Computed values

Task: estimate the DFT-HSE06 result for magnesium selenate [Cmcm, no. 63].
Answer: computed band gap 5.34 eV

Q: What does DFT-PBEsol give for YScSi [I4/mmm, no. 139] (remark: the magnetic order is undecided)?
A: The magnetization M is 0.13 Bohr magnetons per atom.

Task: estimate the r2SCAN+rVV10 result for CaRh(OH)Te2 [P3m1, no. 156].
Answer: computed direct gap E_g^dir 1.13 eV

Task: estimate the DFT-r2SCAN result for Li4Bi3SbSe8 [R-3m, no. 166].
Answer: magnetization M 0.00 Bohr magnetons per atom

Task: estimate the DFT-r2SCAN result for the neutral point defect V_N in cubic tricalcium dinitride (N-rich conditions).
Answer: defect formation enthalpy ΔH_f 2.62 eV

Q: What does r2SCAN+rVV10 give for Cs2CaI4 [I4/mmm, no. 139]?
A: The theoretical density is 3.87 g cm⁻³, the E_compound − E_competing phases is 28 meV per atom and the E_coh is 3.18 eV/atom.

Task: estimate the DFT-PBEsol result for Ba3GaTe4Br [I4/mcm, no. 140].
Answer: modulus of elasticity in shear 19 GPa and Young's modulus E 47 GPa

Q: What does DFT-r2SCAN give for HgBeF4 [Ama2]?
A: The compression modulus is 58 GPa.

Q: What does r2SCAN+rVV10 give for Zr3Si3TeSe2 [Cmm2, no. 35]?
A: The theoretical density is 5.93 g cm⁻³, the E_compound − E_competing phases is 11 meV per atom, the E_coh is 5.58 eV/atom and the electronic density of states at the Fermi level N(E_F) is 0.12 per eV per atom.

Q: What does DFT-r2SCAN give for Mn2Ni2RhBi4 [P42/m]?
A: The formation energy is -0.04 eV/atom.

Task: estimate the r2SCAN+rVV10 result for (CH4)(S8) [P2, no. 3].
Answer: formation energy -0.08 eV/atom

Q: What does DFT-r2SCAN give for the titanium diantimonide(101) surface [I4/mcm, no. 140]?
A: The electron work function is 4.32 eV.

Q: What does DFT-r2SCAN give for MgCr2Pt9 [Cmmm]?
A: The compression modulus is 228 GPa.

Task: estimate the r2SCAN, against HSE06's band edges result for the point defect H_i in dilanthanum triselenide [Pnma, no. 62].
Answer: donor ionisation energy (E_C − E_D) 0.45 eV, acceptor level position above E_v 0.89 eV, ionisation energy of the defect's deepest level with respect to the closer band edge 0.45 eV and E_f(H_i⁺, E_F = E_VBM) 0.44 eV

Task: estimate the DFT-r2SCAN result for Li2Mg2Hf3B10 [P3m1].
Answer: theoretical density 6.25 g cm⁻³, E_compound − E_competing phases 25 meV per atom, E_coh 5.79 eV/atom and electronic density of states at the Fermi level N(E_F) 0.11 per eV per atom

Q: What does DFT-r2SCAN give for TaAl2Ge [I4/mmm, no. 139]?
A: The magnetization M is 0.00 Bohr magnetons per atom.

Task: estimate the DFT-r2SCAN result for D019 Co3Pt [P6_3/mmc, no. 194].
Answer: formation energy -0.12 eV/atom

Q: What does DFT-r2SCAN give for the point defect H_i in SrNi4B [P6/mmm, no. 191]?
A: The binding energy of a single interstitial H atom is 0.62 eV, the relaxation volume of one H interstitial is 2.7 Å^3 and the change in total magnetic moment of the cell on adding one H atom is 0.00 Bohr magnetons.

Q: What does r2SCAN+rVV10 give for K5Bi4RhSe2S8 [R-3m]?
A: The formation energy is -0.92 eV/atom.

Task: estimate the r2SCAN+rVV10 result for CsK2LiBaMg3F12 [Cmcm].
Answer: compression modulus 65 GPa

Q: What does DFT-r2SCAN give for CaZrSb2 [R-3m]?
A: The atomic volume is 28.3 A^3/atom.

Task: estimate the DFT-r2SCAN result for Ba6Ga10Al2O23(O2) [C2, no. 5].
Answer: atomic volume 15.5 A^3/atom

Task: estimate the r2SCAN+U result for Ca7Cu16ZnO32 [P-4, no. 81].
Answer: modulus of elasticity in shear 59 GPa and Young's modulus E 154 GPa

Task: estimate the DFT-r2SCAN result for CuPN2 [I-42d, no. 122].
Answer: atomic volume 9.6 A^3/atom

Q: What does DFT-r2SCAN give for the neutral point defect V_Ba in Ba4Ir3Si20 [Pm-3n, no. 223]?
A: The change in net spin moment caused by a single vacancy is 0.00 Bohr magnetons.

Q: What does DFT-r2SCAN give for FeCo7Si16 [Fm-3m, no. 225]?
A: The modulus of elasticity in shear is 76 GPa and the Young's modulus E is 202 GPa.

Task: estimate the DFT-r2SCAN result for Ba3ZnO4 [P4/mmm].
Answer: modulus of elasticity in shear 32 GPa and Young's modulus E 84 GPa

Q: What does r2SCAN+rVV10 give for Na3SiTe3 [P21/c]?
A: The theoretical density is 3.75 g cm⁻³, the E_compound − E_competing phases is 4 meV per atom and the E_coh is 3.05 eV/atom.
In the lab, it shows a density of 3.7 g/cm³ (K6Sn2Te6 type, direct density measurement).

Q: What does DFT-r2SCAN give for Sc4TaC4 [C2/m, no. 12]?
A: The theoretical density is 5.51 g cm⁻³, the E_compound − E_competing phases is 34 meV per atom, the E_coh is 6.74 eV/atom and the electronic density of states at the Fermi level N(E_F) is 0.22 per eV per atom.

Q: What does DFT-r2SCAN give for Dy4Be3Al3As9 [P-3m1, no. 164] (remark: 4f levels left out)?
A: The computed band gap is 0.61 eV.

Task: estimate the DFT-r2SCAN result for Cu2Sb-type MnFeAs.
Answer: theoretical density 7.03 g cm⁻³, E_compound − E_competing phases 4 meV per atom, E_coh 3.88 eV/atom and electronic density of states at the Fermi level N(E_F) 0.34 per eV per atom

Q: What does DFT-r2SCAN give for the neutral point defect V_O in Cs2SrP2O6 [R-3m, no. 166]?
A: The change in net spin moment caused by a single vacancy is 0.00 Bohr magnetons.